## Ga₅N₂AsSb₂ [I4̄m2, no. 119]
DFT-HSE06 results
remark: doubtful: it includes the strain energy of another functional's geometry
E_f: 0.03 eV atom⁻¹

## Mn6Te5S [R32]
DFT-r2SCAN results
remark: not the ground state; doubtful: it relaxed to a cell whose proportions differ from the given one's by over 8%
E_f: -0.52 eV atom⁻¹

## MgCd₂Cl₆ [C2/m, no. 12]
vdW-DF2 results
remark: doubtful: it includes the strain energy of another functional's geometry
E_f: -1.64 eV atom⁻¹

## TiCr5Ga2 [P-4m2]
DFT-PBEsol results
E_f: -0.10 eV atom⁻¹

## AgHg₂LaBi₂ [P3̄m1, no. 164]
vdW-DF-C09 results
E_f: -0.47 eV atom⁻¹

## NbMnGaC [P6̄m2, no. 187]
MACE-MPA-0 (machine-learned potential) results
E_f: -0.35 eV atom⁻¹

## Hf2ReMn3 [R-3m]
vdW-DF-C09 results
remark: doubtful: it includes the strain energy of another functional's geometry
E_f: -0.31 eV atom⁻¹

## Hf₃ZrC₂S₂ [P6̄m2, no. 187], P6̄m2 ordering, 20% unlike pairs
r2SCAN-L results
remark: doubtful: it includes the strain energy of another functional's geometry
E_f: -1.48 eV atom⁻¹

## Cr₂P [Fm3̄m, no. 225]
DFT-r2SCAN results
remark: doubtful
E_f: -0.14 eV atom⁻¹

## Ta₂Co₂AlP [I4̄2d, no. 122]
DFT-PBEsol results
E_f: -0.57 eV atom⁻¹

## Ag5Pd5Sn2 [Pmmm], Pmmm order with 33% unlike pairs
MACE-MPA-0 (machine-learned potential) results
E_f: -0.20 eV atom⁻¹

## Sr2CoCuP2 [P-6m2]
DFT-HSE06 results
E_f: -0.64 eV atom⁻¹

## BaCaY₂O₈ [Cm, no. 8]
MACE-MPA-0 (machine-learned potential) results
E_f: -2.51 eV atom⁻¹

## HfZr₅N₅ [C2/m, no. 12]
DFT-PBEsol results
E_f: -1.84 eV atom⁻¹

## TiRu₄Ge₃ [Pmmm, no. 47]
DFT-r2SCAN results
E_f: -0.44 eV atom⁻¹

## C₁₀H₈Br₂F₂Sb₂Pd [P1̄, no. 2]
BEEF-vdW results
remark: doubtful: it includes the strain energy of another functional's geometry
E_f: -0.05 eV atom⁻¹